When RbMn3Cr2S8 (C2/m, no. 12) is calculated with r2SCAN, the magnetic moment is 1.24 μB/atom. When the (100) Y2IrSi2 surface (P4/mbm, no. 127) (film 9.7 angstroms in thickness) is calculated with r2SCAN, the work function is 3.30 eV. We ran PBEsol on N at the O position (N_O) (5-fold site) in trilithium tantalate (P2/c, no. 13) (1 in every 16 substituted) and found that its substitution energy is 5.43 eV. When the (101) Nb5Se4 surface (I4/m, no. 87) (film 12.9 angstroms in thickness) is calculated with MACE-MPA-0 (machine-learned potential), the surface energy is 1.25 J/m2. We ran HSEsol on Fe5Sn (P-3m1) and found that its density of states within about 0.4 eV of the Fermi level is 0.274 states/eV per atom, its spin polarisation near the Fermi level is -20.06 % and its largest spin moment on one atom is 3.036 μB. When Sr2OTe (Cmcm, no. 63) is calculated with LDA (remark: doubtful: it includes the strain energy of another functional's geometry), the formation energy is -2.31 eV/atom. When Pd6SnTe2 (P-62m, no. 189) is calculated with r2SCAN-L, the density of states within about 0.4 eV of the Fermi level is 0.453 states/eV per atom. When TiV2Si6 (C222, no. 21) is calculated with rev-vdW-DF2, the density of states within about 0.4 eV of the Fermi level is 0.375 states/eV per atom. When NbVCu4 (C2/m, no. 12) is calculated with WC (remark: doubtful: it includes the strain energy of another functional's geometry), the energy of mixing from NbCu2 and VCu2 in the Immm structure is 0.649 meV/atom. We ran r2SCAN on NaNpCO5 (Pmn21) and found that its calculated band gap is 1.69 eV. When the (10-11) Mg2In3 surface (R-3m, no. 166) (film 11.5 angstroms in thickness) is calculated with r2SCAN, the density of states within about 0.2 eV of the Fermi level is 0.388 states/eV per atom. We ran HSE06 on a slab model of the (010) surface of InPd4Sb3 (with a thickness of about 11 Å, orientation given in the ordered crystal's own axes) (remark: doubtful: the cells may differ in a second way, such as a distortion that only some of them made, so their differences needn't come from the stated change) and found that its density of states within about 0.2 eV of the Fermi level is 0.514 states/eV per atom. We ran r2SCAN+SOC on Al substituting for Cr in 2H-CrS2 (P63/mmc) (1 in 8) (remark: doubtful: the moment doesn't fit the electron count, so bands are partly filled on this k-mesh) and found that its net spin moment of the cell is 13.2 μB, its largest spin moment on one atom is 2.327 μB and its largest orbital moment on one atom, in size is 0.032 μB. We ran OFR2 on ZrNi3Ge2 (P63/mmc, no. 194) and found that its density of states within about 0.4 eV of the Fermi level is 0.634 states/eV per atom. When Cl at the O position (Cl_O) in barium dysprosium niobate (Fm-3m, no. 225) (x_Cl = 16.7%) is calculated with PBEsol+DMFT, the largest lasting moment of a d shell in the paramagnet is 0.813 μB and the largest instantaneous moment of a d shell is 1.484 μB. When Ti4N3 (Cmmm, no. 65) is calculated with BEEF-vdW, the density of states within about 0.4 eV of the Fermi level is 0.508 states/eV per atom. When CaAg2Zn2 (I4/mmm) is calculated with PBEsol, the lowest optical phonon at the zone centre (negative if imaginary) is 48.67 cm⁻¹. We ran PBEsol on a free-standing 2D crystal of Bi2STeI2 (remark: doubtful) and found that its electron affinity is 4.65 eV. We ran HSE12s on the (010) Sr3In2As4 surface (C2/m, no. 12) (film 8.7 angstroms in thickness) and found that its calculated band gap is 1.03 eV. We ran LDA on a neutral F vacancy (site 5 of 6) in K2AsHF6 (P1) (30-atom cell) and found that its net spin moment of the cell is 1 μB and its largest spin moment on one atom is 0.326 μB. We ran HISS on a sheet of InGaSTe (R3m) (3 layers) and found that its calculated smallest direct gap is 1.434 eV and its hole mass (harmonic mean over directions) is 4.318 m_e. When ZrTa2SiC4 (P3m1, no. 156) is calculated with PBEsol, the elastic constant C33 is 249.7 GPa, the elastic constant C44 is 41.68 GPa, the Poisson's ratio (Hill average) is 0.363, the longitudinal speed of sound in a polycrystal is 5.701 km/s, the transverse speed of sound in a polycrystal is 2.644 km/s and the elastic Debye temperature is 372.9 K. When the (10-10) MgY4Zn2Al surface (R-3m, no. 166) (film 4.4 angstroms in thickness) is calculated with HSE06, the work function is 3.27 eV. When the (110) Zr3Ti2Ag surface (P4/mmm, no. 123) (film 8.7 angstroms in thickness) is calculated with r2SCAN+SOC, the work function is 3.86 eV.